Simulation summary

* CuCrO$_{4}$ in C2/c, neutral vacant O site (site 2 of 2), 36-atom supercell: HSE06 electronic DOS in a window of about ±0.4 eV centered on the Fermi energy 0.023 states/eV per atom, spin polarisation near the Fermi level -100 %, total spin moment m$_{s}$ of the cell 4 μB, largest on-site spin moment 0.753 μB
* MoMnIr$_{2}$ in P4/mmm, neutral interstitial N atom, 32-atom supercell: GGA-PBEsol electronic DOS in a window of about ±0.4 eV centered on the Fermi energy 0.696 states/eV per atom, spin polarisation near the Fermi level -8.32 %, largest on-site spin moment 1.618 μB